Simulation summary

chalcopyrite zinc tin diphosphide (I-42d, #122), Li substituting for Zn / DD-RSH-CAM / transition level above valence band (0/-1) 0.04 eV / transition level below conduction band (0/-1) 1.71 eV
KCa4(BO3)3 (Ama2), interstitial H / DFT-HSE06 / transition level above valence band (+1/-1) 3.87 eV / transition level below conduction band (+1/-1) 2.61 eV
cubic scandium sesquioxide, Cr in an interstitial position / r²SCAN with HSE06 band edges (remark: further charges may be stable) / transition level above valence band (+1/0) 4.66 eV / transition level below conduction band (+1/0) 1.03 eV
monoclinic ZrO2 (P21/c), C on O's site next to Sc on Zr's site / DFT-r2SCAN (remark: C_O–Sc_Zr(+3) has rearranged away from the named sites) / transition level above valence band (+5/+3) 1.70 eV / transition level above valence band (+3/+1) 2.33 eV
half-Heusler zirconium nickel stannide (F-43m, #216), Sb substituting for Sn / r²SCAN with HSE06 band edges (remark: further charges may be stable; Its formation energy is below zero at every Fermi level, so either the crystal takes up this defect in bulk, or a competing phase that would limit it isn't listed) / transition level above valence band (+1/0) 0.57 eV / transition level below conduction band (+1/0) 0.01 eV